Calculated properties

compound	space group	system	functional	theoretical band gap [eV]	lab value
beta-Si3N4	P63/m	(0001) surface, 4.4 Å film	HSE06@PBE	2.60	bulk Si3N4 (amorphous): band gap = 5.0 eV (approximate value)